{"formula": "intermetallic Ti3Co5Al2", "sg": "No. 123", "case": "(110) facet, 4.1 Å thick", "xc": "DFT (r2SCAN)", "remark": "doubtful", "magnetization M [μB per atom]": 0.24}